Calculated properties

Calculations on a neutral Te-on-S antisite (site 4 of 4) in WSTe [Cm] (24-atom cell, from the pure elements) with BEEF-vdW (remark: doubtful: it includes the strain energy of another functional's geometry) yield a defect formation energy of 1.23 eV.
Calculations on neutral v_Ga in GaRh2V [P4/mmm] (32-atom simulation cell, with respect to the elemental phases) with HSE06 (remark: doubtful: it includes the strain energy of another functional's geometry) yield a defect formation energy of 2.48 eV.
Calculations on neutral V_Zr in Pd3Te10Zr2 [P-1] (30-atom simulation cell, with respect to the elemental phases) with r2SCAN+rVV10 (remark: doubtful: it includes the strain energy of another functional's geometry) yield a defect formation energy of 4.06 eV.
With r²SCAN, we obtain for neutral H_i in BiHf2NaO6 [R3] (40-atom simulation cell, with respect to the elemental phases) a defect formation energy of 1.58 eV.
With optPBE-vdW, we obtain for neutral V_In (site 4 of 5) in As3GaIn5Sb3 [P3m1] (36-atom simulation cell, with respect to the elemental phases) (remark: doubtful: it includes the strain energy of another functional's geometry) a defect formation energy of 2.61 eV.
Calculations on neutral V_Nb in Al2C4NbTi5 [P3m1] (48-atom simulation cell, with respect to the elemental phases) with rev-vdW-DF2 (remark: doubtful: it includes the strain energy of another functional's geometry) yield a defect formation energy of 4.79 eV.
Calculations on neutral V_N in CaN2Sn [I-42d] (32-atom simulation cell, with respect to the elemental phases) with HSE06 (remark: doubtful: it includes the strain energy of another functional's geometry) yield a defect formation energy of 2.02 eV.
With SevenNet-0 (machine-learned potential), we obtain for a neutral In vacancy (6-fold site) in CdZnIn4O8 [R3m] (28-atom cell, from the pure elements) a defect formation energy of 7.82 eV.